DFT results

dmap adsorbed on Al-terminated θ-CuAl2(001) precovered with 10.9 O per nm², 1.83 nm² cell, dmap: 1-dimethylamino-2-propoxide by r²SCAN+rVV10//rev-vdW-DF2 (remark: the same calculation in rev-vdW-DF2 missed its lab check on clean surfaces; the surface itself rearranges; the layer has a lower arrangement that the search missed) -> formation energy (against CH4(g), H2O(g), NH3(g) and H2(g)) 1.94 eV
CH2C adsorbed on the Ir(111) surface precovered with 3.9 × 10^14 C atoms/cm², 1.03 nm² of surface per periodic cell by RPBE//rev-vdW-DF2 (remark: the same calculation in rev-vdW-DF2 missed its lab check on clean surfaces; the search may have missed a lower arrangement of the layer) -> formation energy (against CH4(g) and H2(g)) 2.61 eV, change in adsorption energy from the clean surface (positive if weaker) 0.52 eV
interface-adjacent In vacancy in the Al2O3/In0.5Ga0.5As(001) heterostructure with a cation-terminated In0.5Ga0.5As surface, 0.3 Å into the In0.5Ga0.5As from interface 2, the lower cation-terminated (001) face of In0.5Ga0.5As against Al2O3, at a site bonded to 2 As + 3 O, Fermi level at the VBM of In0.5Ga0.5As, against tetragonal In by HSE06 (remark: one site in one model; includes a wider rearrangement of the stack; not converged with the cell's size; a hybrid's energy for a metal is a doubtful reference; not checked against measurements) -> formation energy (charge 0) 2.94 eV, formation energy (charge -1) 2.80 eV
SiH2CH3 on CO-covered, Si-terminated Mo3Si(110) (CO coverage 3.0 nm⁻²), 1.35 nm² of surface per periodic cell by optB88-vdW//rev-vdW-DF2 (remark: the same calculation in rev-vdW-DF2 missed its lab check on clean surfaces) -> formation energy (against CH4(g), SiH4(g) and H2(g)) -0.96 eV, change in adsorption energy from the clean surface (positive if weaker) -0.06 eV
O vacancy near the amorphous HfO2/amorphous In2O3 interface, d = 5.4 Å from interface 1 into a-HfO2, local coordination 2 × Hf, EF = EV (a-In2O3), μ ref. O2 molecule by HISS (remark: one site in one model; not checked against measurements) -> formation energy (charge +1) 2.80 eV, formation energy (charge 0) 6.28 eV
cyclo[CH2CH2CH2CH2CH2CH2CH2CH] adsorbed on Rh(100) by r²SCAN+rVV10//rev-vdW-DF2 (remark: the same calculation in rev-vdW-DF2 missed its lab check) -> formation energy (against CH4(g) and H2(g)) 5.55 eV
Cl interstitial in 1:1:4 (In:Ga:Zn) amorphous In-Ga-Zn oxide, at a site where it rests at charge -1 as a chloride ion, with Cl bonded to Zn at 2.43 Å, In at 2.57 Å, Zn at 2.77 Å, Fermi level at the conduction band minimum, against ½Cl2 by DD-PBE0 (remark: a learned potential made the glass; not checked against measurements; one site in one model; includes a lasting rearrangement of the glass) -> formation energy (charge -1) -1.93 eV
Zr(CH3O)(MeCp)2 adsorbed on Al-terminated D023-ZrAl3(110) by optB88-vdW//rev-vdW-DF2 (remark: the same calculation in rev-vdW-DF2 missed its lab check; some starts fell apart, so it may be short-lived) -> formation energy (against Zr(s), CH4(g), H2O(g) and H2(g)) 8.52 eV
AlH(N(CH3)2) adsorbed on Al/Cu-terminated η2-CuAl(001) (axes b < c < a) by rev-vdW-DF2 (remark: this method missed its lab check) -> formation energy (against Al(s), CH4(g), NH3(g) and H2(g)) 0.17 eV
hydrogen interstitial near the interface between orthorhombic HfO2(100) and amorphous SiO2, 4.0 Å into the orthorhombic HfO2 from interface 2, bonded to 1 O at charge +1, bonded to 3 Hf at charge -1, Fermi level at the VBM of orthorhombic HfO2, against H2 molecules by r²SCAN (remark: one site in one model; not checked against measurements) -> formation energy (charge +1) -1.89 eV, formation energy (charge -1) 4.44 eV
O vacancy near the amorphous ZrO2/amorphous Al2O3 interface, 0.0 Å from interface 1 in a-Al2O3, coordinated by 2 Al and 1 Zr, EF at the a-ZrO2 VBM, chemical potential referenced to O2 molecules by r²SCAN (remark: one site in one model; not converged with the cell's size; an unsure charge correction; not checked against measurements) -> formation energy (charge +1) 2.54 eV
oxygen interstitial (O_i) in the vicinity of the Al2O3–4H-SiC(0001) interface, 5.0 Å into the 4H-SiC from interface 2, the C face, (000-1), of 4H-SiC against Al2O3, bonded to 1 C + 2 Si at charge +2, bonded to 3 Si at charge -2, Fermi level at the VBM of 4H-SiC, against O2 molecules by HISS (remark: one site in one model; not checked against measurements) -> formation energy (charge +2) 0.15 eV, formation energy (charge +1) 0.01 eV, formation energy (charge 0) 0.53 eV, formation energy (charge -2) 6.85 eV
O_i near the SiO2/Si0.5Ge0.5(001) interface, Si0.5Ge0.5 coherently strained to Si, 0.9 Å into the Si0.5Ge0.5 from interface 2, bonded to 2 Si at charge 0, bonded to 2 Si at charge -2, Fermi level at the VBM of Si0.5Ge0.5, against O2 molecules by HISS (remark: one site in one model; the defect moves or rebonds away from this site; not checked against measurements) -> formation energy (charge 0) -3.98 eV
interstitial H near the interface of ZrO2/SiO2 on Si(001), 1.4 Å into the amorphous SiO2 from interface 2, the first interface of SiO2 with ZrO2, bonded to 1 O at charge +1, bonded to 3 Zr at charge -1, Fermi level at the VBM of Si, against H2 molecules by HISS (remark: one site in one model; not checked against measurements) -> formation energy (charge +1) -0.46 eV
a-InGaZnO4 with interstitial Cl, at a site where it rests at charge -1 as a chloride ion, with Cl bonded to Ga at 2.47 Å, In at 2.67 Å, Zn at 2.76 Å, In at 2.97 Å, Fermi level at the conduction band minimum, against ½Cl2 by DD-PBE0 (remark: a learned potential made the glass; not checked against measurements; one site in one model) -> formation energy (charge -1) -1.28 eV
N(CH3)2* on C-precovered Al-terminated γ-TiAl(110) (8.8 C per nm²), 1.37 nm² of surface per periodic cell by rev-vdW-DF2 (remark: this method missed its lab check on clean surfaces; the surface itself rearranges; the layer rearranges into a lower form than its reference; an adsorbed state may be short-lived; may include a further rebuilding of the surface; the layer is metastable) -> formation energy (against CH4(g), NH3(g) and H2(g)) -0.02 eV, change in adsorption energy from the clean surface (positive if weaker) -0.94 eV